Simulation summary

compound; space group; case; theory; remark; result
tetragonal (P42/nmc) HfO2 with uncompensated vacancies on 6.25% of the O sites; -; stress-free, Hf32O60 cell; r2SCAN+rVV10; the tetragonal cell is distorted, and is tetragonal only on average; "density 10.554 g/cm³; effective polar phonon wavenumber 213 1/cm"
Co at the Σ3 (111)[1-10] symmetric tilt grain boundary of bcc Nb; -; replacing niobium 2.9 Å from the grain-boundary plane, one solute atom for every 0.76 nm²; r²SCAN; "this method missed its lab check; a lower structure of the clean boundary exists"; solute segregation energy, referenced to a substitutional site in bulk Nb (negative values favour segregation) 0.29 eV
gas-phase reaction ZrF2Cl2 → ZrFCl2 + F; -; -; PBE0-D3(BJ); -; "interatomic distance from zirconium to the fluorine atom of the leaving ligand in the reactant 1.878 Å; total Wiberg-Mayer bond order to the leaving ligand 0.88; relaxed force constant of the cleaved bond, before cleavage 421 N/m; Bader fragment charge of the leaving ligand before dissociation -0.68 e; bond snapping energy (electronic, unrelaxed fragments) 651 kJ mol⁻¹"
yttrium rhodium silicide (YRh3Si2); P6/mmm, No. 191; r2SCAN lattice parameters and atomic positions; r²SCAN; -; Fermi velocity averaged over the Fermi surface 8.56 ×10⁵ m/s
amorphous phase of In-Ga-Zn-O with 1:2:1 cation stoichiometry; -; "O vacancy (charge +1; the missing O was bonded to 1 In, 1 Ga and 1 Zn; nearest metals Ga at 2.0 Å, Zn at 2.0 Å, In at 2.9 Å, Ga at 3.1 Å and Ga at 3.2 Å)"; HSE; "not checked against measurements; a learned potential made the glass"; Eq − ½(E_(q−1) + E_(q+1)) (> 0: charge state q never stable) 0.42 eV
Ba-doped m-HfO2 (P21/c), 6.25 cat% Ba, with 3.12% compensating O vacancies; -; fully relaxed, single Hf30Ba2O62 SQS; DFT-LDA; not checked against measurements; "shortest pseudocubic lattice parameter 5.095 Å; intermediate-length cell edge in the pseudocubic setting 5.099 Å; longest cell edge in the pseudocubic setting 5.312 Å"
Si(111), with one H on each top Si atom; -; etch step (*Si)GeCl3 + HF(g) → *SiH + GeCl3F(g) (HF breaking the last Ge-Si back bond), 1.15 nm² cell; r2SCAN+rVV10; -; "r(Ge-F) at the TS, bond formed 1.97 Å; r(Si-H) at the TS, bond formed 1.72 Å; interatomic F-H distance in the activated complex (bond cleaved by the reaction) 1.34 Å; interatomic Ge-Si distance in the activated complex (bond cleaved by the reaction) 2.82 Å; lower bound on ν‡, the imaginary frequency at the saddle point 958 1/cm"
Rh(211) with adsorbed CH2CHCCH2; -; -; optB88-vdW//rev-vdW-DF2; the same calculation in rev-vdW-DF2 missed its lab check; energy of formation from CH4(g) and H2(g) 3.00 eV
clean W(110) surface; -; "reaction Hf(MeCp)2Me(OMe) → Hf(MeCp)2(OMe)* + Me* (Hf(MeCp)2Me(OMe) = methoxo(methyl)bis(methylcyclopentadienyl)hafnium) at a full inhibitor layer of 3-hexyne (bound by hexyne → C6H9* + ½ H2; 3.4 per nm²), surface cell area 1.48 nm², p = 10 Pa"; transition-state theory on r2SCAN+rVV10; "not checked against measurements; a product has no bond to the surface, and might desorb; with estimated vibrations"; "log10 of the net turnover frequency in s⁻¹ at 150 °C, neglecting competing reactions -32.0; log10 of the net turnover frequency in s⁻¹ at 250 °C, neglecting competing reactions -26.9; log10 of the net turnover frequency in s⁻¹ at 350 °C, neglecting competing reactions -23.4"
3C-SiC; F-43m; O on C's site, charge +1, 1 unpaired electron, no free-carrier scattering, 1e20 defects/cm³; HSE06 (partly with r2SCAN force constants) + T-matrix and Boltzmann transport; "the same calculation in r2SCAN missed its lab check on dopants that give free carriers; the defect's scattering is probably a little low; leaves out scattering by the defect's spin or reorientation"; "lattice thermal conductivity κL at 200 K 388 W m-1 K-1; lattice thermal conductivity κL at 400 K 219 W m-1 K-1; lattice thermal conductivity κL at 600 K 153 W m-1 K-1"
dried amorphous SiO2 surface with strained, exposed Si and a free OH density of 1.4 nm⁻²; -; O atom (bonded to H and C, and to Si of the surface) of intact adsorbed EtOH, adsorbed at an areal density of 0.69/nm²; r2SCAN ΔSCF on r2SCAN+rVV10 geometries; "its lab check passed, but had no case like this; one small patch, and a learned potential made the glass; the surface is metastable, as it has a lower form"; "O 1s BE (vs. E_vac of the adsorbate-free surface, one-point calibration to experiment) 541.19 eV; ΔBE(O 1s) vs. the substrate peak 3.02 eV; initial-state contribution to the substrate-referenced oxygen 1s binding-energy shift 2.75 eV; relaxation contribution to the O 1s chemical shift with respect to the substrate peak 0.27 eV"
bare Ru(0001); -; "reaction Ru(dmbd)(CO)3 → Ru(dmbd)(CO)2* + CO* (Ru(dmbd)(CO)3 = tricarbonyl(2,3-dimethylbutadiene)ruthenium) at a full inhibitor layer of acetylacetone (enol) (bound by Hacac → C5H7O2* + ½ H2; 2.5 per nm²), 1.57 nm² cell, gas at 10 Pa"; transition-state theory on rev-vdW-DF2//r2SCAN+rVV10; "not checked against measurements; from a constrained structure, not a true saddle; the inhibitors move aside, over an unknown barrier; the top may be a constrained point on the way into the layer; with estimated vibrations"; "log10 of the net turnover frequency in s⁻¹ at 150 °C, neglecting competing reactions -17.8; log10 of the net turnover frequency in s⁻¹ at 250 °C, neglecting competing reactions -14.9; log10 of the net turnover frequency in s⁻¹ at 350 °C, neglecting competing reactions -12.8"
amorphous phase of In-Ga-Zn-O with 1:3:2 cation stoichiometry; -; "Ga atom (bonded to 5 O; 2.54 Å from the defect) at an O vacancy holding two H (charge +2; as one H on metal and a hydroxyl; the missing O was bonded to 1 Ga and 3 Zn; nearest metals Ga at 1.7 Å, Zn at 2.1 Å, Zn at 2.2 Å, Zn at 2.7 Å and Ga at 3.0 Å)"; r²SCAN; "not checked against measurements; a learned potential made the glass; includes a lasting rearrangement of the glass; without the cell's charged background, about 0.2 eV higher per unit of positive charge; with the core hole its sign may differ"; "Ga 1s binding energy shift without final-state effects, relative to the Ga average in the defect-free film 0.24 eV; change in the atom's initial-state Ga 1s binding energy on introducing the defect 0.21 eV"
alpha-GeTe; -; F_{Te} center; r2SCAN+rVV10 with HSE06 band edges; this method missed its lab check; "upper limit of the stable charge-state range 1 e; q_min (lowest stable charge state) -1 e"
gas-phase reaction AlCl3(NCMe) → AlCl3 + MeCN; -; NCMe: acetonitrile; PBE0-D3(BJ); -; "interatomic distance from aluminum to the nitrogen atom of the leaving ligand in the reactant 1.969 Å; total Wiberg-Mayer bond order to the leaving ligand 0.43; relaxed force constant of the cleaved bond, before cleavage 134 N/m; Bader fragment charge of the leaving ligand before dissociation 0.02 e; bond snapping energy (electronic, unrelaxed fragments) 157 kJ mol⁻¹"
hafnium zirconium oxide (HfZrO4); Pc, No. 7; F_{O}–V_{O} complex, polar orthorhombic phase, Hf and Zr in alternate (001) planes, charge 0, spin 1/2, on the O site with 2 Hf and 1 Zr at a mean 2.11 Å and the O site with 2 Hf and 2 Zr at a mean 2.19 Å, about C1 symmetry, nucleus: O with 2 Hf at 2.03 to 2.13 Å and 1 Zr at 2.17 Å, 5.0 Å from the atom with the most spin; r2SCAN on HSE06 geometries; in a test radical the isotropic part was over 25% off the all-electron value; "isotropic ¹⁷O HFCC -5.03 MHz; ¹⁷O axial hyperfine parameter b with A∥ = a + 2b -0.98 MHz"
S in place of one Si atom 1.5 Å below the Si-terminated IrSi(011) surface; -; axes b < a < c, S relaxes off the site; RPBE on rescaled rev-vdW-DF2 geometries; "the same calculation in rev-vdW-DF2 missed its lab check on pure metals; reference state: a whole plane shifted sideways, so it may depend on the slab's size"; impurity segregation energy, E(this site) − E(same site type 4.5 Å deep) -0.47 eV
gadolinium-doped wurtzite GaN (33.3% of cation sites); -; film orientation (0001), +1% biaxial strain, Ga32Gd16N48 simulation cell, one quasi-random structure; r²SCAN; not checked against measurements; "unit-cell parameter a 3.447 Å; cell parameter c 5.316 Å"
lanthanum- and germanium-doped Pca2_1 ZrO2 with the two dopants on 6.25% and 3.12% of the cation sites respectively and 1.56% of the O sites vacant for charge compensation; -; stress-free, one Zr29La2GeO63 SQS, most favourable unconstrained ferroelectric reversal path identified in a cell of 32 f.u.; HSE06 on r2SCAN+rVV10 geometries; -; calculated E_gap (at the transition state) 5.28 eV
hydrogenated amorphous silicon nitride (a-SiN:H, 20 at.% H, Si44N62H26 supercell); -; reaction Si-H + H2O → Si-OH + H2 of one molecule with one Si-H bond, cleavage of one 1.48 Å bond chosen for a low-lying product, between an attacked Si bonded to 1 H and 3 N and a leaving H bonded to 1 Si; r2SCAN on r2SCAN+rVV10 geometries; "not checked against measurements; the glass is a bond-switching model"; pre-reactive complex energy relative to the separated reactants (free molecule and empty glass) -0.50 eV
amorphous phase of In-Ga-Zn-O with 2:3:1 cation stoichiometry; -; Ga atom (bonded to 4 O at 1.80 to 1.93 Å), defect-free quenched configuration #2; LAK on r2SCAN geometries; "such values missed their lab check; a learned potential made the glass"; ⁷¹Ga C_Q 23.7 MHz
t-phase Hf0.5Zr0.5O2 (P42/nmc) with 3.12% Ca (cation-site basis) and 1.56% compensating O vacancies (O-site basis); -; film constrained in plane to the (001) net of the polar phase, biaxially strained by -2%, own lowest-energy orientation, alloy modeled by one Zr16Hf15CaO63 SQS; r2SCAN+rVV10; not checked against measurements; "shortest pseudocubic lattice parameter 4.944 Å; intermediate-length cell edge in the pseudocubic setting 5.148 Å; longest cell edge in the pseudocubic setting 5.201 Å"
t-phase ZrO2 (P42/nmc) with 3.12% Ca (cation-site basis) and 1.56% compensating O vacancies (O-site basis); -; film constrained in plane to the (111) net of the polar phase, biaxially strained by +2%, own lowest-energy orientation, alloy modeled by one Zr31CaO63 SQS; r²SCAN; "not checked against measurements; the tetragonal cell is distorted, and is tetragonal only on average"; "shortest pseudocubic lattice parameter 5.137 Å; intermediate-length cell edge in the pseudocubic setting 5.140 Å; longest cell edge in the pseudocubic setting 5.258 Å"
clean TiN(100) surface; -; "WCl5 adsorbed on a full inhibitor layer of bis(dimethylamino)dimethylsilane (bound by SiMe2(NMe2)2 → SiC4H12N* + C2H6N*; 1.1 per nm²), surface cell area 1.78 nm², p = 10 Pa"; transition-state theory on rev-vdW-DF2//r2SCAN+rVV10; "not checked against measurements; its electronic state is in doubt; with estimated vibrations"; log10(equilibrium coverage) of the molecularly adsorbed species at 400 °C, as a fraction of sites and with reactions neglected 0.0
amorphous indium gallium oxide with an atomic In:Ga ratio of 1:1; -; "Ga atom (bonded to 4 O; 3.56 Å from the defect) at interstitial H (charge +1; as a hydroxyl; nearest metals In at 2.7 Å, In at 2.7 Å, In at 2.7 Å, Ga at 3.0 Å and In at 3.3 Å)"; r²SCAN; "such values missed their lab check; a learned potential made the glass; the sign means little, as η is near 1"; "⁷¹Ga C_Q -22.3 MHz; quadrupole asymmetry parameter η 0.99"
half-Heusler MgCuSn; -; r2SCAN lattice parameters and atomic positions; GGA-PBEsol; -; ρ₀λ product (constant mean free path approximation) 10.7 ×10⁻¹⁶ Ω m²
the gas-phase reaction AlBrI2 → AlI2 + Br; -; -; a collision-limit estimate on PBE0-D3(BJ) with Lindemann falloff; not checked against measurements; log k upper limit (base 10, k in s⁻¹) at 300 °C and 100 Pa N2 -21.6
Ta; Im-3m; interstitial F, most stable site, F next to 6 Ta, F taken from F2 gas; PBEsol on rescaled r2SCAN geometries; not checked against measurements; "energy of solution ΔE_sol (ZPE not included) -1.27 eV; dissolution energy with r2SCAN zero-point correction -1.24 eV"
a-Si3N4 with an areal density of 4.3 per nm² for NH2 and 4.3 per nm² for NH; -; reaction HfI4 → HfI3* + I*, in-plane cell area 1.16 nm²; ωB97M-V//r2SCAN+rVV10; "r2SCAN+rVV10 missed its lab check on barriers; includes a surface proton's move; its edge-sharing tetrahedra may be unusually reactive; one patch of a glass that a learned potential made; the saddle may be that of another motion; the slab has a lower form"; surface reaction barrier starting from the adsorbed state 1.86 eV
amorphous Ga-Zn oxide (Ga:Zn = 5:1); -; "Ga atom (neighbours O at 1.86, 1.87 and 1.91 Å; H at 2.18 Å; nearest metal Ga at 3.07 Å; 1.7 Å from the defect) with the most spin in its sphere at an O vacancy holding one H (charge 0; as H on metal; the missing O was bonded to 3 Ga; nearest metals Ga at 1.7 Å, Ga at 1.8 Å, Ga at 2.0 Å, Ga at 3.2 Å and Ga at 3.5 Å)"; HSE06 on r2SCAN geometries; "a learned potential made the glass; this form is never the stable one in HSE06"; "atomic s spin population ρs in the PAW sphere 0.122 electrons; α minus β p-electron population in the atom's PAW sphere 0.090 electrons; d-orbital spin population in the atom's PAW sphere 0.009 electrons"
InGaZnO4 quenched into the amorphous state at 270 K ps⁻¹; -; "In atom (bonded to 6 O; 2.75 Å from the defect) at interstitial H (charge -1; as a hydroxyl; nearest metals Ga at 2.5 Å, Zn at 2.6 Å, Zn at 2.7 Å, In at 2.7 Å and Zn at 2.8 Å)"; LAK on r2SCAN geometries; "such values missed their lab check, which had only other elements; a learned potential made the glass; it may ionize in a larger cell; metals trap two of the electrons, and in HSE06 such forms are almost never as stable as charge +1; includes a lasting rearrangement of the glass"; C_Q(¹¹⁵In) 202 MHz
Al(N(CH3)2)2(acac)* → Al(N(CH3)2)(acac)* + N(CH3)2* on the Al/Ni-terminated NiAl(110) surface; -; acac: acetylacetonate; r2SCAN+rVV10//rev-vdW-DF2; the same calculation in rev-vdW-DF2 missed its lab check; "ETS − EIS, with the adsorbed reactant as initial state 0.25 eV; TS energy vs. gas-phase reactant -2.00 eV"